Calculated properties

| compound | case | functional | remark | result |
|---|---|---|---|---|
| reaction Al(MeCp)I2* → Al(MeCp)I* + I* on Al-terminated D023-ZrAl3(110) | - | RPBE//rev-vdW-DF2 | this method puts whole depositions too far uphill | energy of reaction with all species adsorbed separately -0.45 eV |
| α-cristobalite SiO2(101) with 4.9 single silanols per nm² | reaction O-SiMe(NMe2)2* + H2O → O-SiMe(NMe2)(OH)* + HNMe2 (co-reactant's ligand exchange; following O-H* + SiMe(NMe2)3 → O-SiMe(NMe2)2* + HNMe2; the grafted Si is bonded to one O of the surface), 1.63 nm² cell | rev-vdW-DF2//r²SCAN+rVV10 | not checked against measurements; the by-product is still bonded | net energy change for adsorption plus surface reaction, starting from separated reactants and excluding product desorption 0.14 eV |
| the reaction CH3CH(CH2)CH3* → CH3C(CH2)CH3* + H* on Al-terminated NiAl(100) | - | r²SCAN+rVV10//rev-vdW-DF2 | not checked against measurements | energy of reaction with all species adsorbed separately -0.28 eV |
| decomposition of SiHCl$_{3}$* to SiHCl$_{2}$* + Cl* over silicon-terminated tetragonal WSi$_{2}$(112) with preadsorbed oxygen (12.9 atoms/nm²) | surface cell area 1.24 nm² | rev-vdW-DF2 | not checked against measurements; the surface itself rearranges; may include a further rebuilding of the surface | energy of reaction with all species adsorbed separately -0.48 eV |
| HCOOH(ads) → COOH(ads) + H(ads) on chd-precovered (1.3 nm⁻²) Ru(0001) | 1.59 nm² cell, chd: 1,3-cyclohexadiene | rev-vdW-DF2 | not checked against measurements; the search may have missed a lower arrangement of the layer | energy of reaction with all species adsorbed separately -0.82 eV |
| the reaction cyclo[CH2CH2CH2CH2CH]* → cyclo[CH2CH2CH2CHCH]* + H* on Si-terminated Mo5Si3(110) | - | optB88-vdW//rev-vdW-DF2 | not checked against measurements | energy of reaction with all species adsorbed separately -0.54 eV |
| the reaction CH2CHCHC* → CHCHCHC* + H* on Ir(100) | - | optB88-vdW//rev-vdW-DF2 | not checked against measurements | energy of reaction with all species adsorbed separately -0.33 eV |
| reaction HfH(NH2)(Cp)* → HfH(NH2)* + (Cp)* on Hf/N-terminated HfN(100) | - | r²SCAN+rVV10//rev-vdW-DF2 | this method puts whole depositions too far uphill | energy of reaction with all species adsorbed separately 0.89 eV |
| reaction H2* + Cl* → HCl* + H* on Si-terminated Mo3Si(110) precovered with 8.9 Cl per nm² | surface cell area 1.35 nm² | r²SCAN+rVV10//rev-vdW-DF2 | not checked against measurements; the layer rearranges into a higher form than its reference, and a lower one may exist | energy of reaction with all species adsorbed separately -0.74 eV |
| reaction Ni(CH3NC(CH3)NCH2)* → Ni* + CH3NC(CH3)NCH2* on Ni/Si-terminated NiSi(010) (axes b < a < c) | - | optB88-vdW//rev-vdW-DF2 | this method puts whole depositions too far uphill | energy of reaction with all species adsorbed separately -0.05 eV |
| bare rutile SnO2(110) | etch step F2(g) → F (on 1 O) + F (on 1 Sn) (F2 breaking its F-F bond), 1.29 nm² cell | RPBE//r²SCAN+rVV10 | not checked against measurements; sensitive to the slab's thickness | product energy minus the sum of the isolated reactant energies -2.09 eV |
| the reaction COOH* → CO2* + H* on Si/Ti-terminated Ti5Si3(0001) | - | r²SCAN+rVV10//rev-vdW-DF2 | not checked against measurements; run without spin, with rev-vdW-DF2's change with spin added; the program warned about an electronic state | energy of reaction with all species adsorbed separately -1.76 eV |
| bare MgO(100) | ligand transfer O* + SOBr2 → O-SOBr* + Br*, which hands Br to a top Mg atom (originally bonded to 5 O), 1.41 nm² cell | r²SCAN+rVV10 | not checked against measurements; the ligand ends on another atom | reaction energy with the separated reactants as the zero of energy -1.44 eV |
| the reaction Al(dmap)I2* → AlI2* + dmap* on Al/Cu-terminated η2-CuAl(001) (axes b < c < a) | dmap: 1-dimethylamino-2-propoxide | r²SCAN+rVV10//rev-vdW-DF2 | this method puts whole depositions too far uphill | energy of reaction with all species adsorbed separately 0.60 eV |
| (0001) surface of titanium carrying 3.4 I per nm² on the terrace | etch step *TiI2 + *I → TiI3(g) (the Ti is an adatom, and takes I from the terrace), 1.19 nm² surface cell | RPBE//r²SCAN+rVV10 | not checked against measurements; its electronic state is in doubt; r2SCAN+rVV10's magnetism here may be an artefact | ΔE$_{r}$ to the lowest-energy adsorbed product found -0.01 eV |
| hydroxylated monoclinic ZrO2(-111), with 4.5 bridging OH per nm² | reaction O-H* + AlMe2(OiPr) → O-AlMe(OiPr)* + CH4 (first ligand exchange), 1.33 nm² cell | r²SCAN+rVV10 | not checked against measurements | E$_{rxn}$ (non-interacting reactants to non-interacting products) -4.06 eV; net energy change from isolated reactants to isolated products at the most favorable site examined -4.13 eV; net energy change for adsorption plus surface reaction, starting from separated reactants and excluding product desorption -4.19 eV; gaseous product desorption energy 0.13 eV |
| the reaction Si3H8* → SiH3SiHSiH3* + H* on Si-terminated NiSi2(111) precovered with 8.7 Cl per nm² | 1.15 nm² cell | rev-vdW-DF2 | not checked against measurements; the surface itself rearranges | energy of reaction with all species adsorbed separately 0.83 eV |
| (111) surface of nickel carrying 1.2 I per nm² on the terrace | etch step *NiI + *I → NiI2(g) (the Ni is an adatom, and takes I from the terrace), 0.83 nm² surface cell | rev-vdW-DF2//r²SCAN+rVV10 | not checked against measurements | ΔE to the adsorbed final state, prior to desorption -0.30 eV |
| loss of one H atom from adsorbed CH$_{3}$OH to the Rh(100) surface, leaving CH$_{3}$O* and H* | - | r²SCAN+rVV10//rev-vdW-DF2 | not checked against measurements | energy of reaction with all species adsorbed separately -0.49 eV |
| otherwise uncovered (110) surface of GaSb | reaction SH* → S* + H* (decomposition of an adsorbed fragment; the group's H moves to a surface Sb atom that is three or more bonds from its site, and its S atom bonds to a surface Sb atom that is bonded to its site) at two bonded surface atoms (Ga-SH and Sb-H), 1.58 nm² surface cell | rev-vdW-DF2//r²SCAN+rVV10 | not checked against measurements | energy change of the reaction 1.52 eV; reaction energy to the product at the most stable site found 0.60 eV |
| (100) surface of Si$_{0.5}$Ge$_{0.5}$ in the 2×1 reconstruction with one H at each end of every dimer | etch step (*GeH)(*Si)2SiH + F2(g) → (*GeH)(*Si)SiHF + *SiF (F2 breaking the Si-Si back bond), Si site with initial bond lengths Si–H 1.49 Å, Si–Si 2.35 and 2.36 Å, Si–Ge 2.46 Å, cleavage of the 2.36 Å bond, 1.22 nm² surface cell | HSE06-D3(BJ)//r²SCAN+rVV10 | not checked against measurements; one random arrangement of the alloy | product energy minus the sum of the isolated reactant energies -6.82 eV |
| elementary step N$_{2}$H$_{4}$* → NH$_{2}$NH* + H* on CH$_{2}$CHCHCH$_{2}$-covered Mo(110) with 1.8 preadsorbed CH$_{2}$CHCHCH$_{2}$ per nm² | surface cell area 1.12 nm² | optB88-vdW//rev-vdW-DF2 | not checked against measurements; the layer has a lower arrangement that the search missed | energy of reaction with all species adsorbed separately -1.32 eV |
| HfSi(210) surface reaction SiHBr$_{2}$* → SiHBr* + Br* (Si-terminated slab, cell edges b < c < a) | - | RPBE//rev-vdW-DF2 | not checked against measurements | energy of reaction with all species adsorbed separately -0.29 eV |
| reaction Al(iPr-amd)(CH3)2* → Al(iPr-amd)(CH3)* + CH3* on Co(0001) | iPr-amd: N,N'-diisopropylacetamidinate | optB88-vdW//rev-vdW-DF2 | this method puts whole depositions too far uphill | energy of reaction with all species adsorbed separately -0.66 eV |